First-principles data

PdNi₃Si₆ in R3̄m / DFT-PBE / highest spin moment of any atom: 0.000 Bohr magnetons
VZrSe₄ in P6̄m2 / rev-vdW-DF2 / highest spin moment of any atom: 0.972 Bohr magnetons
NiPO₃, 2D sheet / DFT-HSE06 (remark: not the ground state) / highest spin moment of any atom: 1.722 Bohr magnetons
Sr₂RhVO₆ in Fm3̄m / DFT-r2SCAN / highest spin moment of any atom: 0.000 Bohr magnetons
Bi₂FeAlO₆ in R3̄, -1% biaxial strain in the (0001) plane / DFT-HSE06 / highest spin moment of any atom: 4.211 Bohr magnetons
LiMnF3 in R-3c / DFT-r2SCAN (remark: not the ground state) / highest spin moment of any atom: 4.312 Bohr magnetons
rhombohedral bismuth iron oxide in R3c, at 5 GPa / mBJ / highest spin moment of any atom: 3.997 Bohr magnetons [lab value: BiFeO3 (perovskite, R3c) at ambient pressure: ordered moment = 3.7 μB (for Fe, neutron diffraction)]
Ca₂LaRuO₆ in R3̄ / DFT-r2SCAN (remark: not the ground state) / highest spin moment of any atom: 1.642 Bohr magnetons